r2SCAN gives the (001) surface of Nb5Ru6Pd in Immm (12.7 Å film) a density of electronic states g(E) within roughly 0.2 eV on either side of the Fermi level of 0.714 states/eV per atom.
PBEsol gives Al2CaRh2 in P4/nmm a density of electronic states g(E) within roughly 0.2 eV on either side of the Fermi level of 0.369 states/eV per atom, a Hill-averaged shear modulus G_H of 34.87 GPa, a Young's modulus E in the Hill approximation of 94.71 GPa, an elastic stiffness c11 of 167.4 GPa, an elastic stiffness c12 of 71.85 GPa and an elastic stiffness c13 of 92.93 GPa.
HSE06 predicts that a (0001) surface slab of In3Rh2 (about 11 Å thick, with Al for the outermost In) has a density of electronic states g(E) within roughly 0.2 eV on either side of the Fermi level of 0.421 states/eV per atom.
HISS predicts that a (001) slab of AsCoHfZr in P2_1/m (14.0 Å film) has a density of electronic states g(E) within roughly 0.2 eV on either side of the Fermi level of 0.391 states/eV per atom.